{"formula": "gas-phase ligand exchange Ir(MeCp)(chd) + Al(CH3)3 → Ir(CH3)(chd) + Al(MeCp)(CH3)2", "case": "chd: 1,3-cyclohexadiene", "xc": "ωB97M-V//ωB97X-D3(BJ)", "remark": "not checked against measurements", "ΔH_rxn at 298 K [kJ mol⁻¹]": 185.0, "free enthalpy of reaction ΔrG at 100 °C and 1 bar [kJ mol⁻¹]": 178.3, "free enthalpy of reaction ΔrG at 200 °C and 1 bar [kJ mol⁻¹]": 176.2, "free enthalpy of reaction ΔrG at 300 °C and 1 bar [kJ mol⁻¹]": 174.0, "free enthalpy of reaction ΔrG at 400 °C and 1 bar [kJ mol⁻¹]": 171.8}
{"formula": "[Co(C2H8N2)(H2O)4]²⁺ dissolved in water", "case": "octahedral, quartet, ligand bound by 2 amine N; ligand, in any protonation state: ethylenediamine", "xc": "ωB97M-V/SMD//B3LYP-D4 with no outer waters", "partial charge on Co from IAO population analysis [e]": 1.39, "intrinsic atomic orbital charge on the ethylenediamine ligand [e]": 0.26, "average IAO charge per water ligand [e]": 0.09, "highest IAO charge on any H atom [e]": 0.433, "Co atomic spin density": 2.78}
{"formula": "3-hexyne adsorbed on Si(100)-(2×1), with one H on each dimer atom", "case": "coverage 0.85 per nm², intact", "xc": "r2SCAN+rVV10", "remark": "at best metastable, as a reacted form is lower in r2SCAN+rVV10", "total Bader charge summed over the adsorbate atoms, net of nuclear charge [e]": -0.01, "adsorption-induced vacuum level shift [eV]": -0.09}
{"formula": "3R-stacked bilayer WSe2 (AbA BcB)", "case": "at +4% biaxial strain, sites lettered from the bottom, anions in capitals", "xc": "optB86b-vdW", "remark": "not checked against measurements", "calculated band-gap energy [eV]": 0.70}
{"formula": "the gas-phase reaction C6H5NH2 + Si(OH)3(Si(OH)3) → SiH(OH)3 + Si(OH)3(NHC6H5)", "case": "second reactant: a molecular model of an oxygen vacancy, which is an Si-Si bond; surface modeled: silica", "xc": "ωB97M-V//ωB97X-D3(BJ)", "κ_Eck at 100 °C for the highest-lying TS": 1, "κ_Eck at 200 °C for the highest-lying TS": 1, "κ_Eck at 300 °C for the highest-lying TS": 1, "κ_Eck at 400 °C for the highest-lying TS": 1}
{"formula": "indium gallium zinc oxide", "sg": "P2/m, No. 10", "case": "point defect Mg(Zn), Ga and Zn ordered in rows, charge 0, Cs symmetry", "xc": "HSE06 at r2SCAN's lattice", "average Mg–O bond length over 4 bonds to the defect Mg [angstrom]": 1.982}
{"formula": "amorphous In-Ga-Zn oxide (In:Ga:Zn = 1:3:2)", "case": "Ga atom (bonded to 4 O; 3.18 Å from the defect) at an O vacancy (charge 0; the missing O was bonded to 2 In and 1 Ga; nearest metals In at 1.6 Å, Ga at 1.9 Å, In at 2.0 Å, Ga at 3.2 Å and Ga at 3.2 Å)", "xc": "DFT (r2SCAN)", "remark": "not checked against measurements; a learned potential made the glass; with the core hole its sign may differ", "initial-state Ga 1s binding energy relative to the average for gallium in the defect-free film [eV]": -0.54, "initial-state gallium 1s core-electron binding energy minus that of the same atom without the defect [eV]": -0.02}
{"formula": "Cl-covered Ge(001)-2×1", "case": "reaction SiH3(g) + Cl* → SiH3Cl(g) (abstraction by a radical) at a surface Ge atom, 2.56 nm² cell", "xc": "r2SCAN+rVV10", "remark": "an electron probably moves on adsorption; the surface has already gained unpaired spins", "ZPE(adsorbed state before reaction) − ZPE(separated reactants) [eV]": 0.15}
{"formula": "Cl atom loss from gaseous HfCl4 to form HfCl3", "xc": "ωB97M-V//ωB97X-D3(BJ)", "remark": "not checked against measurements", "ΔE_diss(0 K) [eV]": 5.23}
{"formula": "a free-standing (100) film of 6 cation layers cut from polar orthorhombic (Pca21) HfO2", "case": "polar axis c, 1×2 cell, bare, doped with 1 La for Hf and 1 interstitial H per 51 Å² cell, dopants in the outermost cation layer", "xc": "one-shot HSE06 on r2SCAN+rVV10 orbitals and geometries", "remark": "not checked against measurements; the doped film is only metastable", "energy to dissolve hexagonal La2O3 along with H2O in the host and precipitate monoclinic HfO2 [eV per La]": -2.015}
{"formula": "free-standing θ-Al2O3(001) slab (C2/m) with 5 cation layers", "case": "indexed on a 11.8 × 2.9 × 5.6 Å cell, bare", "xc": "HSE06 on r2SCAN+rVV10 geometries", "remark": "not checked against measurements; the k-mesh can miss a band edge", "depth of the valence band maximum below the higher of the two surface vacuum levels [eV]": 7.65, "surface ionization potential on the side where the vacuum level lies lower [eV]": 7.31, "depth of the conduction band minimum below the higher of the two surface vacuum levels [eV]": 3.62, "lower-vacuum-level-side electron affinity [eV]": 3.28, "calculated band-gap energy (counting any surface states) [eV]": 4.03}
{"formula": "gaseous MgI", "case": "name: magnesium monoiodide", "xc": "PBE0-D3(BJ)//ωB97X-D3(BJ)", "remark": "not checked against measurements", "IE_v [eV]": 7.53, "IP_ad [eV]": 7.52, "VEA [eV]": 1.46, "adiabatic EA [eV]": 1.68, "anion vertical detachment energy [eV]": 1.76}
{"formula": "reaction Ru(EtCp)2(g) + 4 HCHO(g) → Ru(s) + 7 C2H2(g) + 4 CO(g) + 6 H2(g)", "xc": "rev-vdW-DF2", "remark": "this method missed its lab check, putting depositions too far uphill", "reaction energy from total electronic energies [eV]": 19.06, "Gibbs free energy change at 200 °C for gaseous reactants and products each at 1 bar [eV]": 8.75, "Gibbs free energy change at 300 °C for gaseous reactants and products each at 1 bar [eV]": 6.97, "Gibbs free energy change at 400 °C for gaseous reactants and products each at 1 bar [eV]": 5.17}
{"formula": "Cl-for-Ni substitution at the Σ5 (210)[001] symmetric tilt grain boundary in NiAl of CsCl type", "case": "one solute atom per 0.73 nm²", "xc": "RPBE", "remark": "not checked against measurements; a lower, rearranged form isn't counted", "free-surface minus interface segregation energy per solute atom (Rice-Wang, negative = embrittling), with the solute at its as-cleaved surface site [eV]": -3.74}
{"formula": "alpha-quartz SiO2", "sg": "P3221", "case": "N on O's site next to interstitial Cu, charge +2, spin 1, about C1 symmetry, nucleus: O with 2 Si at 1.66 to 1.67 Å and 1 Cu at 2.21 Å, 3.33 Å from the atom with the most spin", "xc": "PBEsol on HSE06 geometries", "isotropic hyperfine parameter a for ¹⁷O [MHz]": -15.0, "anisotropic ¹⁷O hyperfine coupling constant b (A∥ = a + 2b) [MHz]": -6.15, "e²qQ/h for ¹⁷O [MHz]": 4.79, "integrated spin magnetization in the atom's Voronoi volume [electrons]": 0.070}
{"formula": "oxygen vacancy (V_O) in the vicinity of the Al2O3/Si(001) interface", "case": "3.8 Å into the amorphous Al2O3 from interface 2, the lower (001) face of Si against Al2O3, at a site bonded to 3 Al", "xc": "hybrid DFT (HSE06)", "remark": "one site in one model; includes a wider rearrangement of the stack; not converged with the cell's size; an unsure charge correction; a lower structure may be missing; this method missed its lab check", "effective correlation energy U for defect charge q = +1 [eV]": -0.92}
{"formula": "platinum phosphide (Pt5P2)", "sg": "C2/c, No. 15", "xc": "RPBE//rev-vdW-DF2", "remark": "not checked against measurements", "formation free energy at 200 °C with harmonic phonons, referenced to solid Pt and black phosphorus [eV/atom]": -0.388, "formation free energy at 300 °C with harmonic phonons, referenced to solid Pt and black phosphorus [eV/atom]": -0.387, "formation free energy at 400 °C with harmonic phonons, referenced to solid Pt and black phosphorus [eV/atom]": -0.386}
{"formula": "non-crystalline In-Zn oxide of metal composition In:Zn = 1:1", "case": "O atom (neighbours Zn at 1.93 Å (which has 4 O), Zn at 1.96 Å (2 O), Zn at 1.97 Å (5 O), In at 2.12 Å (5 O); 3.06 Å from the defect) at an O vacancy (charge 0; the missing O was bonded to 1 In and 3 Zn; nearest metals Zn at 1.4 Å, Zn at 1.8 Å, Zn at 1.9 Å, In at 2.3 Å and Zn at 3.0 Å)", "xc": "r2SCAN with a full core hole", "remark": "such values missed their lab check; a learned potential made the glass", "shift in the O K-edge absorption threshold with respect to the same atom without the defect [eV]": -0.10, "O K-edge absorption centroid shift relative to the same atom without the defect [eV]": 0.04}
{"formula": "gaseous ScCl2(NEtMe)⁻", "case": "doublet, anion of: dichloro(ethylmethylamido)scandium", "xc": "ωB97X-D3(BJ)", "q_Hirshfeld(Sc) [e]": 0.21, "Hirshfeld charge per Cl atom [e]": -0.40, "Hirshfeld charge on the NEtMe ligand [e]": -0.40, "Hirshfeld ρs(Sc)": 0.92, "spin population (Hirshfeld) of each chlorine atom": 0.02, "sum of Hirshfeld atomic spin populations over the ethylmethylamido ligand": 0.04}
{"formula": "CCH2CH2CH(O)CHC* + O* → CCHCH2CH(O)CHC* + OH* on W(110)", "xc": "harmonic transition-state theory on RPBE//rev-vdW-DF2", "log10 of the forward rate constant in s⁻¹ at 200 °C, per site at unit coverages": -2.0, "log10 of the forward rate constant in s⁻¹ at 300 °C, per site at unit coverages": 0.6, "log10 of the forward rate constant in s⁻¹ at 400 °C, per site at unit coverages": 2.5, "log₁₀(k_−1/s⁻¹), reverse step, per site with θ = 1 for each reacting adsorbate, T = 300 °C": 9.3}
{"formula": "one Sn atom on suspended single-layer 1H-WS2 with a pair of neighbouring V_S in the upper face", "xc": "rev-vdW-DF2 on r2SCAN+rVV10 geometries", "remark": "not checked against measurements; assumes that the spin changes freely", "through-sheet diffusion barrier from above, starting at the landing site [eV]": 5.60, "activation energy for passing through the sheet from below, starting from the landing site [eV]": 4.00}
{"formula": "interstitial O at the (011) twin boundary in C54 TiSi2", "case": "0.88 solute atoms per nm², with a the shortest axis and c the longest", "xc": "DFT (r2SCAN)", "d_min(O-Si) [angstrom]": 1.69, "d_min(O-Ti) [angstrom]": 2.11, "Bader charge of the O solute [e]": -1.74, "grain boundary expansion relative to the clean boundary, measured along the boundary normal [angstrom]": 0.05}
{"formula": "GaN(0001), with OH on three in four of the top Ga atoms and H2O on the rest, after adsorbing 5.7 HF per nm²", "case": "1.05 nm² cell", "xc": "r2SCAN+rVV10", "remark": "a rebuilt layer, which a real surface needn't reach; the polar slab has an unscreened field; the starting surface has a lower form", "mean Bader charge on the unmodified surface, lifted N bonded to 1 added H [e]": -1.65, "final mean Bader charge on lifted surface N with 1 bonds to added H [e]": -1.32, "average length on the unmodified surface of the back bonds to Ga that stay intact, for surface N later lifted and bonded to 1 added H [angstrom]": 1.947, "mean interatomic distance r(N–Ga) in the modified structure for intact back bonds of outward-displaced surface N coordinated by 1 added H [angstrom]": 1.953}
{"formula": "amorphous In-Ga oxide (In:Ga = 1:1)", "case": "H atom (of a hydroxyl; nearest O at 1.013 and 1.54 Å; its O has Ga at 1.92 Å (which has 5 O), In at 2.21 Å (4 O), In at 2.65 Å (7 O)) at interstitial H (charge -1; as a hydroxyl; nearest metals Ga at 2.3 Å, In at 2.5 Å, In at 2.7 Å, In at 2.7 Å and In at 2.9 Å)", "xc": "DFT (r2SCAN)", "remark": "such values missed their lab check, which had only other elements; a learned potential made the glass; metals trap two of the electrons, and in HSE06 such forms are almost never as stable as charge +1", "C_Q(²H) [MHz]": 0.159, "electric field gradient asymmetry parameter": 0.11}
{"formula": "gaseous GaMe(Me-amd)", "case": "name: (N,N'-dimethylacetamidinato)(methyl)gallium", "xc": "ωB97M-V//ωB97X-D3(BJ)", "cation energy change on optimisation from the neutral molecule's geometry [eV]": -1.28, "anion relaxation energy (E_relaxed − E_neutral geometry) [eV]": -0.54}
{"formula": "single gas-phase pair of neutral H and K atoms", "case": "lowest electronic state found, the interaction energy over the bare nuclei's repulsion", "xc": "scalar-relativistic r2SCAN", "remark": "not checked against measurements", "screening function at r = 0.25 Å": 0.306, "screening function at r = 0.3 Å": 0.262, "screening function at r = 0.35 Å": 0.223, "screening function at r = 0.4 Å": 0.188, "screening function at r = 0.45 Å": 0.158, "screening function at r = 0.5 Å": 0.132}
{"formula": "the reaction SiH3OH* → SiH3* + OH* on Si-terminated Mo5Si3(110)", "xc": "r2SCAN+rVV10//rev-vdW-DF2", "remark": "the same calculation in rev-vdW-DF2 missed its lab check", "barrier height from the adsorbed reactant to the transition state [eV]": 1.29, "ETS relative to the gas-phase reactant [eV]": -0.23}
{"formula": "uncovered (111) face of iridium", "case": "F atom (bonded to Ir of the surface) of the adsorbed product of the step MoF6 → MoF5* + F*, coverage 0.98 per nm²", "xc": "r2SCAN+rVV10", "remark": "the product may have lower forms", "distance from adsorbate F to the bonded surface Ir atom [angstrom]": 1.94, "Δz above the uppermost heavy atom of the adsorbate-free surface [angstrom]": 2.0}
{"formula": "non-crystalline In-Zn oxide of metal composition In:Zn = 1:3", "case": "In atom (bonded to 6 O; 3.64 Å from the defect) at interstitial H (charge -1; as a hydroxyl; nearest metals Zn at 2.2 Å, Zn at 2.3 Å, In at 2.5 Å, In at 2.6 Å and In at 2.6 Å)", "xc": "DFT (r2SCAN)", "remark": "such values missed their lab check, which had only other elements; a learned potential made the glass; it may ionize in a larger cell; metals trap two of the electrons, and in HSE06 such forms are almost never as stable as charge +1; includes a lasting rearrangement of the glass", "quadrupole coupling constant C_Q of ¹¹⁵In [MHz]": -73, "electric field gradient asymmetry parameter": 0.58}
{"formula": "In-Ga-Zn oxide (amorphous, 3:1:2 metal atomic ratio)", "case": "In atom (bonded to 4 O; 3.66 Å from the defect) at interstitial H (charge -1; as H on metal; nearest metals Zn at 1.7 Å, Ga at 1.8 Å, In at 2.6 Å, Ga at 3.2 Å and Zn at 3.2 Å)", "xc": "LAK on r2SCAN geometries", "remark": "such values missed their lab check, which had only other elements; a learned potential made the glass; usually not the lowest form at this charge", "quadrupole coupling constant C_Q of ¹¹⁵In [MHz]": 115}
{"formula": "gas-phase EI fragmentation MnO3Cl + e⁻ → [MnO3]⁺ (rearrangement ion) + Cl + 2e⁻", "xc": "CCSD(T)//ωB97X-D3(BJ)", "remark": "not checked against measurements; a large triples correction", "thermochemical threshold at 0 K [eV]": 14.53}
{"formula": "Si0.5Ge0.5(100)-(2×1), with one H on each dimer atom", "case": "reaction Si2H6 → SiH2(SiH3)* + H* (opening one of the surface's Si-Ge bonds), 1.22 nm² cell", "xc": "r2SCAN+rVV10", "remark": "this method missed its lab check on barriers; one random arrangement of the alloy", "activation energy Ea referenced to the adsorbed state [eV]": 2.04, "apparent barrier (transition state vs. separated reactants) [eV]": 1.69}